Simulation summary

When orthorhombic Co2 La5 Zn2 (Cmce) is calculated with r2SCAN meta-GGA, the La-5d N(EF) per eV per La atom is 0.71, the La-4f N(EF) per eV per La atom is 0.069, the Co-3d N(EF) per eV per Co atom is 0.45 and the Zn-3d N(EF) per eV per Zn atom is 0.008.
We ran r2SCAN meta-GGA on monoclinic Ag7 Ga3 Zn2 (P2/m) and found that its Ag-4d N(EF) per eV per Ag atom is 0.049, its Zn-3d N(EF) per eV per Zn atom is 0.007, its Ga-4s N(EF) per eV per Ga atom is 0.097 and its Ga-4p N(EF) per eV per Ga atom is 0.43.
We ran r2SCAN meta-GGA on orthorhombic La4 Ni1 Sn8 (Pmm2) and found that its La-5d N(EF) per eV per La atom is 0.44, its La-4f N(EF) per eV per La atom is 0.061, its Ni-3d N(EF) per eV per Ni atom is 0.35, its Sn-5s N(EF) per eV per Sn atom is 0.022 and its Sn-5p N(EF) per eV per Sn atom is 0.27.
We ran r2SCAN meta-GGA on cubic Co4 Ge4 Sr3 (I-43m) and found that its Sr-4d N(EF) per eV per Sr atom is 0.16, its Co-3d N(EF) per eV per Co atom is 0.41, its Ge-4s N(EF) per eV per Ge atom is 0.008 and its Ge-4p N(EF) per eV per Ge atom is 0.15.
When tetragonal Fe1 Nb1 Pd6 (P4/mmm) is calculated with r2SCAN meta-GGA, the Nb-4d N(EF) per eV per Nb atom is 0.37, the Fe-3d N(EF) per eV per Fe atom is 1.35 and the Pd-4d N(EF) per eV per Pd atom is 0.091.
We ran r2SCAN meta-GGA on tetragonal Ge1 Hf2 Si1 V2 (P4mm) and found that its Hf-5d N(EF) per eV per Hf atom is 0.35, its V-3d N(EF) per eV per V atom is 0.68, its Ge-4s N(EF) per eV per Ge atom is 0.003, its Ge-4p N(EF) per eV per Ge atom is 0.040 and its Si-3p N(EF) per eV per Si atom is 0.034.
We ran r2SCAN meta-GGA on orthorhombic Nb1 Sn5 (Pmma) and found that its Nb-4d N(EF) per eV per Nb atom is 0.95, its Sn-5s N(EF) per eV per Sn atom is 0.059 and its Sn-5p N(EF) per eV per Sn atom is 0.27.
When orthorhombic Al1 Ga5 Mg6 (Immm) is calculated with r2SCAN meta-GGA, the Ga-4s N(EF) per eV per Ga atom is 0.080, the Ga-4p N(EF) per eV per Ga atom is 0.41 and the Al-3p N(EF) per eV per Al atom is 0.37.
When BaAuAs (P63/mmc) is calculated with r2SCAN+rVV10, the Ba-5d N(EF) per eV per Ba atom is 0.016, the Au-5d N(EF) per eV per Au atom is 0.018, the As-4s N(EF) per eV per As atom is 0.002 and the As-4p N(EF) per eV per As atom is 0.055.
When orthorhombic La2 Pd1 Si3 (Fmmm) is calculated with r2SCAN meta-GGA, the La-5d N(EF) per eV per La atom is 1.10, the La-4f N(EF) per eV per La atom is 0.086, the Pd-4d N(EF) per eV per Pd atom is 0.23 and the Si-3p N(EF) per eV per Si atom is 0.28.
We ran r2SCAN meta-GGA on rhombohedral Ag1 Fe1 Zn2 (R-3m) and found that its Fe-3d N(EF) per eV per Fe atom is 0.76, its Ag-4d N(EF) per eV per Ag atom is 0.037 and its Zn-3d N(EF) per eV per Zn atom is 0.008.
We ran r2SCAN+U on monoclinic O8 Ta3 V1 (Cm) and found that its Ta-5d N(EF) per eV per Ta atom is 0.30, its V-3d N(EF) per eV per V atom is 0.038 and its O-2p N(EF) per eV per O atom is 0.023.
We ran r2SCAN meta-GGA on tetragonal Ti2 W1 Zn1 (P4/mmm) and found that its Ti-3d N(EF) per eV per Ti atom is 0.96, its W-5d N(EF) per eV per W atom is 0.57 and its Zn-3d N(EF) per eV per Zn atom is 0.021.
We ran r2SCAN meta-GGA on orthorhombic Co1 Ga2 Mg6 (Imm2) and found that its Co-3d N(EF) per eV per Co atom is 0.60, its Ga-4s N(EF) per eV per Ga atom is 0.056 and its Ga-4p N(EF) per eV per Ga atom is 0.64.
We ran r2SCAN+rVV10 on rhombohedral Ca1 Ir1 Si1 Sr1 (R3m) and found that its Sr-4d N(EF) per eV per Sr atom is 0.71, its Ca-3d N(EF) per eV per Ca atom is 0.45, its Ir-5d N(EF) per eV per Ir atom is 0.65 and its Si-3p N(EF) per eV per Si atom is 0.80.
We ran r2SCAN meta-GGA on rhombohedral Cu1 Ga4 Pd3 (R3) and found that its Pd-4d N(EF) per eV per Pd atom is 0.12, its Cu-3d N(EF) per eV per Cu atom is 0.062, its Ga-4s N(EF) per eV per Ga atom is 0.056 and its Ga-4p N(EF) per eV per Ga atom is 0.15.
When trigonal Co2 Pd1 Te6 (P-31m) is calculated with r2SCAN+rVV10, the Co-3d N(EF) per eV per Co atom is 0.47, the Pd-4d N(EF) per eV per Pd atom is 0.13, the Te-5s N(EF) per eV per Te atom is 0.014 and the Te-5p N(EF) per eV per Te atom is 0.45.
When Ba2Ni4Ga3Ge (P-4m2) is calculated with r2SCAN meta-GGA, the Ba-5d N(EF) per eV per Ba atom is 0.41, the Ni-3d N(EF) per eV per Ni atom is 0.72, the Ga-4s N(EF) per eV per Ga atom is 0.064, the Ga-4p N(EF) per eV per Ga atom is 0.51, the Ge-4s N(EF) per eV per Ge atom is 0.035 and the Ge-4p N(EF) per eV per Ge atom is 0.57.
We ran r2SCAN meta-GGA on tetragonal Al1 Ga1 Pt6 (P4/mmm) and found that its Pt-5d N(EF) per eV per Pt atom is 0.77, its Ga-4s N(EF) per eV per Ga atom is 0.071, its Ga-4p N(EF) per eV per Ga atom is 0.16 and its Al-3p N(EF) per eV per Al atom is 0.12.
We ran r2SCAN meta-GGA on monoclinic Ga6 Mg1 Sn2 (C2/m) and found that its Ga-4s N(EF) per eV per Ga atom is 0.091, its Ga-4p N(EF) per eV per Ga atom is 0.26, its Sn-5s N(EF) per eV per Sn atom is 0.059 and its Sn-5p N(EF) per eV per Sn atom is 0.43.
When Sc3Ni2Ga3 (P-62m) is calculated with r2SCAN meta-GGA, the Sc-3d N(EF) per eV per Sc atom is 0.74, the Ni-3d N(EF) per eV per Ni atom is 0.34, the Ga-4s N(EF) per eV per Ga atom is 0.031 and the Ga-4p N(EF) per eV per Ga atom is 0.43.
When tetragonal Au3 La2 Sn4 Zn1 (P-4m2) is calculated with r2SCAN meta-GGA, the La-5d N(EF) per eV per La atom is 0.42, the La-4f N(EF) per eV per La atom is 0.086, the Au-5d N(EF) per eV per Au atom is 0.076, the Zn-3d N(EF) per eV per Zn atom is 0.006, the Sn-5s N(EF) per eV per Sn atom is 0.051 and the Sn-5p N(EF) per eV per Sn atom is 0.26.
We ran r2SCAN meta-GGA on La2Pt2Ga (C2/c) and found that its La-5d N(EF) per eV per La atom is 0.77, its La-4f N(EF) per eV per La atom is 0.092, its Pt-5d N(EF) per eV per Pt atom is 0.19, its Ga-4s N(EF) per eV per Ga atom is 0.037 and its Ga-4p N(EF) per eV per Ga atom is 0.52.
We ran r2SCAN meta-GGA on Zr10Bi3Sb3 (P-62m) and found that its Zr-4d N(EF) per eV per Zr atom is 1.10, its Bi-6s N(EF) per eV per Bi atom is 0.028, its Bi-6p N(EF) per eV per Bi atom is 0.11, its Sb-5s N(EF) per eV per Sb atom is 0.012 and its Sb-5p N(EF) per eV per Sb atom is 0.10.
We ran r2SCAN meta-GGA on rhombohedral B3 Ir3 Ni1 (R-3) and found that its Ni-3d N(EF) per eV per Ni atom is 0.48, its Ir-5d N(EF) per eV per Ir atom is 0.58 and its B-2p N(EF) per eV per B atom is 0.088.
When tetragonal Al1 Ni12 Zr3 (P4/mmm) is calculated with r2SCAN meta-GGA, the Zr-4d N(EF) per eV per Zr atom is 0.11, the Ni-3d N(EF) per eV per Ni atom is 0.32 and the Al-3p N(EF) per eV per Al atom is 0.11.
When orthorhombic La3 Sb2 Se1 (Immm) is calculated with r2SCAN+rVV10, the La-5d N(EF) per eV per La atom is 0.50, the La-4f N(EF) per eV per La atom is 0.086, the Sb-5s N(EF) per eV per Sb atom is 0.002, the Sb-5p N(EF) per eV per Sb atom is 0.085 and the Se-4p N(EF) per eV per Se atom is 0.041.
When rhombohedral Cu1 In2 La1 Pd4 (R-3m) is calculated with r2SCAN meta-GGA, the La-5d N(EF) per eV per La atom is 0.81, the La-4f N(EF) per eV per La atom is 0.094, the Pd-4d N(EF) per eV per Pd atom is 0.20, the Cu-3d N(EF) per eV per Cu atom is 0.14, the In-5s N(EF) per eV per In atom is 0.070 and the In-5p N(EF) per eV per In atom is 0.53.
We ran r2SCAN meta-GGA on monoclinic Ce6 Os2 Pb1 (C2/m) and found that its Ce-5d N(EF) per eV per Ce atom is 0.55, its Ce-4f N(EF) per eV per Ce atom is 1.79, its Os-5d N(EF) per eV per Os atom is 0.20, its Pb-6s N(EF) per eV per Pb atom is 0.022 and its Pb-6p N(EF) per eV per Pb atom is 0.20.
We ran r2SCAN meta-GGA on cubic Mo1 V1 Zn4 (F-43m) and found that its V-3d N(EF) per eV per V atom is 0.62, its Mo-4d N(EF) per eV per Mo atom is 0.65 and its Zn-3d N(EF) per eV per Zn atom is 0.014.
We ran r2SCAN meta-GGA on tetragonal Bi3 Ni4 Sb5 Y4 (P-4m2) and found that its Y-4d N(EF) per eV per Y atom is 0.50, its Ni-3d N(EF) per eV per Ni atom is 0.68, its Bi-6s N(EF) per eV per Bi atom is 0.037, its Bi-6p N(EF) per eV per Bi atom is 0.34, its Sb-5s N(EF) per eV per Sb atom is 0.019 and its Sb-5p N(EF) per eV per Sb atom is 0.37.
We ran r2SCAN meta-GGA on monoclinic As4 Rh4 Ti1 Zr2 (Pm) and found that its Zr-4d N(EF) per eV per Zr atom is 0.78, its Ti-3d N(EF) per eV per Ti atom is 1.41, its Rh-4d N(EF) per eV per Rh atom is 0.81, its As-4s N(EF) per eV per As atom is 0.024 and its As-4p N(EF) per eV per As atom is 0.34.